reaction Ti(N(CH3)2)3(Cp)* → Ti(cyclo[CCHCHCHCH])(N(CH3)2)3* + H* on Si-terminated C54-TiSi2(111) precovered with 3.3 N(CH3)2 per nm², cell cross-section 1.82 nm^2; harmonic transition-state theory on RPBE//rev-vdW-DF2 (remark: the barrier may be far too high, as the top wasn't joined to the reactant; no saddle, as the path falls straight to the products; may be too fast, as any rise to the separated fragments isn't counted; the reactant is unbound in this method, so this means little); log10 of the forward rate constant in s⁻¹ at 200 °C: -12.3; log10 of the forward rate constant in s⁻¹ at 300 °C: -8.0; log10 of the forward rate constant in s⁻¹ at 400 °C: -4.9
the reaction SiH3N(CH3)2* → SiH2N(CH3)2* + H* on Si-terminated TaSi2(10-12) precovered with 17.7 Ta per nm², 1.53 nm² cell; harmonic transition-state theory on rev-vdW-DF2 (remark: this method missed its lab check on clean surfaces' barriers; an adsorbed state may be short-lived; it may split as it lands; the layer has a lower arrangement that the search missed; may be too fast, as any rise to the separated fragments isn't counted); log10 of the forward rate constant in s⁻¹ at 200 °C: 11.9; log10 of the forward rate constant in s⁻¹ at 300 °C: 12.1; log10 of the forward rate constant in s⁻¹ at 400 °C: 12.3
reaction Ir(MeCp)(chd)* → Ir(chd)* + (MeCp)* on Ir(211) precovered with 5.5 H per nm², 1.82 nm² cell, chd: 1,3-cyclohexadiene; harmonic transition-state theory on optB88-vdW//rev-vdW-DF2 (remark: the same calculation in rev-vdW-DF2 missed its lab check on clean surfaces' barriers; an adsorbate's ring lies on the surface, and has nearly left its metal; may be too fast, as any rise to the separated fragments isn't counted); log10 of the forward rate constant in s⁻¹ at 200 °C: 11.5; log10 of the forward rate constant in s⁻¹ at 300 °C: 11.8; log10 of the forward rate constant in s⁻¹ at 400 °C: 12.1
surface SiH₃N(CH₃)₂ splitting into N(CH₃)₂ and SiH₃, all adsorbed, on Co/Si-terminated CoSi(100) precovered with 1.9 C5H5 (Cp) per nm², cell cross-section 1.56 nm^2; harmonic transition-state theory on RPBE//rev-vdW-DF2 (remark: it may split as it lands; may be too fast, as any rise to the separated fragments isn't counted); log10 of the forward rate constant in s⁻¹ at 200 °C: 2.4; log10 of the forward rate constant in s⁻¹ at 300 °C: 4.3; log10 of the forward rate constant in s⁻¹ at 400 °C: 5.7